r²SCAN+rVV10 gives the etch step (*Si)SiCl3 + HCl(g) → *SiH + SiCl4(g) (HCl breaking the last Si-Si back bond) on Si(111) with one H bonded to every outermost Si atom (cell area 1.15 nm²) (remark: this method missed its lab check on barriers) an activation energy E_a, referenced to the adsorbed state of 2.11 eV, a saddle-point energy relative to the separated reactants of 1.92 eV, a reverse barrier from the adsorbed products of 2.62 eV and a maximum energy climb along the path through desorption, from any state to a later one of 2.11 eV.
RPBE//r²SCAN+rVV10 predicts that the etch step (*Ge)2GeCl2 + HCl(g) → (*Ge)GeCl3 + *GeH (HCl breaking the Ge-Ge back bond; once the site has reacted with 1 Cl2) on dimer-reconstructed Ge(100)-(2×1) surface with each dimer atom capped by one Cl (cell area 1.28 nm²) (remark: r2SCAN+rVV10 missed its lab check on barriers; a lower path may exist; includes the strain of a crowded layer) has an activation energy E_a, referenced to the adsorbed state of 1.11 eV, a saddle-point energy relative to the separated reactants of 1.18 eV, an E_a,rev of 1.04 eV and an overall barrier (largest rise from any state to a later one) of 1.18 eV.
HSE06-D3(BJ)//r²SCAN+rVV10 gives the reaction O-HfCl3* + H2 → O-HfHCl2* + HCl (co-reactant's ligand exchange; following O-H* + HfCl4 → O-HfCl3* + HCl; the grafted Hf is bonded to one O and one OH of the surface) on α-cristobalite SiO2(101) surface with a single-silanol density of 4.9 nm⁻² (surface supercell of 1.63 nm²) (remark: r2SCAN+rVV10 missed its lab check on barriers) an E_a (relative to the adsorbed state) of 1.66 eV, a ΔE_TS with reactants at infinite separation as reference of 1.56 eV, a reverse barrier from the adsorbed products of 0.11 eV and an overall barrier height, largest energy difference between any state and a later, higher one, counting desorption of 1.96 eV.
PBE0-D3(BJ) on r²SCAN+rVV10 geometries predicts that the reaction Si-O + H2O → Si-OH + H-O of one molecule with one Si-O bond in Y2Si2O7 (amorphous) (reaction at Si in 4-fold O coordination, cleaving a representative 1.64 Å bond to O that is linked to 1 Si and 2 Y at 97° and 124° to the cleaved bond) (remark: barely checked against measurements; a learned potential made the glass; other bonds change too; probably about 0.2 eV too low, to judge by coupled cluster on molecules; the search is unsure in glasses with a metal; the highest of 2 saddles; includes the molecule's move from another atom, where it may react more easily; a higher saddle may lie on the way) has an activation barrier ΔE‡ referenced to the molecule's most stable precursor state at the bond of 1.50 eV.
r²SCAN+rVV10 predicts that the reaction Cl* + SiMe3* → SiMe3Cl (ligand's removal by a reducing agent's fragment; following SiMe3Cl → SiMe3* + Cl*; the grafted Si is bonded to one Al of the surface) on bare Al(111) (1.10 nm² cell) (remark: not checked against measurements) has an activation energy barrier (E_a) of 1.25 eV and a reverse barrier from the adsorbed products of 1.08 eV.
ωB97M-V//r²SCAN+rVV10 predicts that the ligand transfer O* + NbF5 → O-NbF4* + F*, which hands F to a top Ga atom (originally bonded to 3 O) on adsorbate-free β-Ga2O3(010) (cell area 1.37 nm²) (remark: not checked against measurements; a higher saddle may lie on the way; a ligand has nearly transferred in the adsorbed state; the saddle may be that of another motion; the surface is metastable, as it has a lower form) has an activation energy E_a, referenced to the adsorbed state of 0.21 eV.
RPBE//r²SCAN+rVV10 predicts that the reaction Si3H8(g) + H* → SiH3* + Si2H6(g) (exchange with a surface group; the molecule's Si atom gives one of its own H atoms to the leaving group, and takes the surface's) at a surface Si atom on H-covered Si0.5Ge0.5(001)-2×1, strained to the lattice of Si (−2.0%) (2.36 nm² cell) (remark: not checked against measurements; a higher saddle may lie on the way; one random arrangement of the alloy) has an E_a (relative to the adsorbed state) of 1.43 eV, a ΔE_TS with reactants at infinite separation as reference of 1.88 eV, a reverse barrier from the adsorbed products of 1.72 eV and an overall barrier height, largest energy difference between any state and a later, higher one, counting desorption of 1.88 eV.
r²SCAN+rVV10 gives the reaction C6H13S* + H2O → HexSH + OH* at a full inhibitor layer of hexanethiol (bound by HexSH + OH* → C6H13S* + H2O; 4.2 per nm²) on amorphous HfO2 with 6.7 OH per nm² (1.19 nm² cell) (remark: this method missed its lab check on layers' densities and losses; one patch of a glass that a learned potential made) an activation energy E_a referenced to the adsorbed state of 1.08 eV, a ΔE‡ relative to the separated reactants of 0.32 eV, a reaction energy from the separated reactants to the adsorbed products of 0.26 eV, an overall reaction energy, separated reactants to separated products of 0.46 eV and a ΔE_des (gaseous product) of 0.20 eV.
r²SCAN+rVV10 gives the reaction MoOF4 → MoF4* + O* on clean Co(0001) (supercell area of 0.84 nm²) (remark: this method missed its lab check on barriers; a higher saddle may lie on the way; a lower path may exist; a structure isn't fully relaxed; the adsorbed molecule has a nearly broken bond) an activation energy E_a referenced to the adsorbed state of 0.77 eV.
HSE06-D3(BJ)//r²SCAN+rVV10 predicts that the reaction NH2* + Si(nBu)(OH)3 → C4H11O3Si* + NH3 (Si(nBu)(OH)3 = butyltrihydroxysilane) on amorphous Si3N4 surface with 4.3 NH2 nm⁻² and 4.3 NH nm⁻² (supercell area of 1.16 nm²) (remark: r2SCAN+rVV10 missed its lab check on barriers; its edge-sharing tetrahedra may be unusually reactive; one patch of a glass that a learned potential made; the slab has a lower form) has an activation energy E_a referenced to the adsorbed state of 1.19 eV and a ΔE‡ relative to the separated reactants of -0.35 eV.
HSE06-D3(BJ)//r²SCAN+rVV10 predicts that the reaction O-H* + Mo(C6H6)2 → O-Mo(C6H6)(C6H6·H)* on monoclinic ZrO2(-111), hydroxylated (4.5 bridging OH per nm²) (supercell area of 1.33 nm²) (remark: r2SCAN+rVV10 missed its lab check on barriers; a lower path may exist; from a constrained structure, not a true saddle) has an activation energy E_a referenced to the adsorbed state of 2.91 eV.
r²SCAN+rVV10 predicts that the etch step *IrCl2 + *Cl → IrCl3(g) (the Ir is an adatom, and takes Cl from the terrace) on Ir(111) with 1.0 Cl per nm² on its terrace (1.02 nm² cell) (remark: not checked against measurements; a lower path may exist; a structure isn't fully relaxed; other bonds change too) has an activation barrier from the start of the path of 0.49 eV and a reverse barrier from the adsorbed products of 0.08 eV.